Calculated properties

Bi2Ba4O (I4mm), fixed Sr4Bi2O cell; HSE12; computed bandgap 0.9 eV